| formula | system | method | result |
|---|---|---|---|
| WBr5·HN(CH3)2 adduct preceding gas-phase protolysis to W(N(CH3)2)Br4 and HBr | total electron spin 1/2 | ωB97X-D3(BJ) | W-Br distance (bond that the reaction breaks) 2.47 Å; W-Br Mayer bond order (bond that the reaction breaks) 1.05; H-N distance (bond that the reaction breaks) 1.02 Å; H-N Mayer bond order (bond that the reaction breaks) 0.94; W-N distance (bond that the reaction forms) 2.34 Å; W-N Mayer bond order (bond that the reaction forms) 0.42 |
| saddle point for the gas-phase W(CH3)3Br2 + Al(CH3)3 → W(CH3)4Br + Al(CH3)2Br ligand-exchange reaction | doublet spin state, step 1 of the 2-step pathway | ωB97X-D3(BJ) | W-Br distance (bond that the reaction breaks) 2.52 Å; W-Br Mayer bond order (bond that the reaction breaks) 0.83; Al-C distance (bond that the reaction breaks) 1.98 Å; Al-C Mayer bond order (bond that the reaction breaks) 0.98; W-C distance (bond that the reaction forms) 3.50 Å; W-C Mayer bond order (bond that the reaction forms) 0.10 |